[r2SCAN] TiSi2 [Cmcm, No. 63], C49-type, a < c < b, sheared along [100] on (010), with the other five stress components relaxed: d(Ti–Si) of the most stretched bond at shear strain γ = 0% = 2.658 angstrom, d(Ti–Si) of the most stretched bond at shear strain γ = 1.4% = 2.676 angstrom, d(Ti–Si) of the most stretched bond at shear strain γ = 3.5% = 2.705 angstrom, d(Ti–Si) of the most stretched bond at shear strain γ = 7% = 2.758 angstrom, d(Ti–Si) of the most stretched bond at shear strain γ = 10.5% = 2.817 angstrom, d(Ti–Si) of the most stretched bond at shear strain γ = 14% = 2.883 angstrom